With PBE0-D3(BJ)//ωB97X-D3(BJ), we obtain for I⁺ fragment ion production via e⁻ + CBr2I2 → CBr2I + I⁺ + 2e⁻ in the gas phase a thermochemical onset at 0 K of 11.90 eV.
Calculations on the gas-phase ion-pair formation e⁻ + Ga(SiMe3)Cl2 → GaCl2⁻ + SiMe3⁺ + e⁻ with PBE0-D3(BJ)//ωB97X-D3(BJ) (remark: not checked against measurements) yield a thermochemical onset at 0 K of 6.32 eV.
Calculations on the electron-induced cleavage of a free Nb(NH2)4 molecule into neutral Nb(NH2)3, the NH2⁺ fragment ion and 2 outgoing electrons with CCSD(T)//ωB97X-D3(BJ) (remark: not checked against measurements) yield a thermochemical onset at 0 K of 15.10 eV.
With ωB97M-V//ωB97X-D3(BJ), we obtain for the gas-phase ion-pair formation e⁻ + SnF4(thf) → SnF4⁻ + THF⁺ + e⁻ (thf: tetrahydrofuran) (remark: not checked against measurements) a thermochemical onset at 0 K of 7.82 eV.
With B2GP-PLYP-D3(BJ)//ωB97X-D3(BJ), we obtain for the gas-phase dissociative electron attachment e⁻ + AlH(OMe)2 → Al(OMe)2⁻ + H (remark: not checked against measurements) a thermochemical onset at 0 K of 2.21 eV.
With PBE0-D3(BJ)//ωB97X-D3(BJ), we obtain for Cl⁺ fragment ion production via e⁻ + SiCl2(AsH3) → SiCl(AsH3) + Cl⁺ + 2e⁻ in the gas phase (remark: not checked against measurements) a thermochemical onset at 0 K of 17.11 eV.
With ωB97M-V//ωB97X-D3(BJ), we obtain for the gas-phase ion-pair formation e⁻ + NHMe → CH3⁺ + NH⁻ + e⁻ (parent molecule: methylaminyl radical) (remark: not checked against measurements) a thermochemical onset at 0 K of 12.78 eV.
With r2SCAN-D4//ωB97X-D3(BJ), we obtain for the gas-phase dissociative electron attachment e⁻ + tBuI → CH3CICH3 + CH3⁻ (parent molecule: tert-butyl iodide) (remark: not checked against measurements) a thermochemical onset at 0 K of 3.40 eV.
With ωB97M-V//ωB97X-D3(BJ), we obtain for the gas-phase DI process e⁻ + Si(NH2)2 → 2e⁻ + Si(NH2)⁺ + NH2 (remark: not checked against measurements) a thermochemical onset at 0 K of 10.97 eV.
Calculations on the gas-phase dissociative ionization e⁻ + TeMe(CF3) → Te(CF3)⁺ + CH3 + 2 e⁻ with B2GP-PLYP-D3(BJ)//ωB97X-D3(BJ) (remark: not checked against measurements) yield a thermochemical onset at 0 K of 11.48 eV.
Calculations on the gas-phase dissociative electron attachment e⁻ + BCpCl2 → BCpCl + Cl⁻ with r2SCAN-D4//ωB97X-D3(BJ) (remark: not checked against measurements) yield a thermochemical onset at 0 K of 1.23 eV.
Calculations on the gas-phase dissociative ionization e⁻ + MoCl(NMe2) → Mo(NMe2) + Cl⁺ + 2 e⁻ with r2SCAN-D4//ωB97X-D3(BJ) (remark: not checked against measurements) yield a thermochemical onset at 0 K of 17.63 eV.